First-principles data

## CaSi(BO3)2 (R-3), Ho on Ca's site
r2SCAN with HSE06 band edges results
remark: 4f levels left out
transition level above valence band (+1/0): 6.69 eV
transition level below conduction band (+1/0): 1.16 eV
transition level above valence band (0/-1): 6.78 eV
transition level below conduction band (0/-1): 1.07 eV
transition level above valence band (-1/-2): 7.24 eV
transition level below conduction band (-1/-2): 0.61 eV